Computed values

monoclinic C4H4MnN8O2 (space group P21/c, #14) / r2SCAN+rVV10 / energy above hull 520 meV/atom / cohesive energy 4.57 eV/atom / density 2.11 g/cm³
Sr2AgBr5 (space group C2/c) / r2SCAN+rVV10 / mean Bader basin volume (Ag) 19.6 Å³ / mean Bader basin volume (Sr) 19.3 Å³ / mean Bader basin volume (Br) 35.2 Å³